Computed values

HfNi$_4$Ag (space group F-43m) was studied in r2SCAN, where its density of states within about 0.4 eV of the Fermi level equals 0.702 states/eV per atom.